DFT-HSE06 run on Mg₅ZnS₂Te₄ (Cm) finished: mean Zn–neighbor distance (4 nearest neighbors) = 2.560 Å, mean Mg–neighbor distance (4 nearest neighbors) = 2.689 Å
DFT-HSE06 run on MgHgZnCdTe4 (Cm) finished: mean Zn–neighbor distance (4 nearest neighbors) = 2.704 Å, mean Cd–neighbor distance (4 nearest neighbors) = 2.823 Å
DFT-HSE06 run on ZnCdSb₄ (Pc) finished: mean Zn–neighbor distance (4 nearest neighbors) = 2.693 Å, mean Cd–neighbor distance (4 nearest neighbors) = 2.828 Å
DFT-r2SCAN run on MgHg₂BeZn₂S₆ (Cm) finished: mean Zn–neighbor distance (4 nearest neighbors) = 2.330 Å, mean Be–neighbor distance (4 nearest neighbors) = 2.184 Å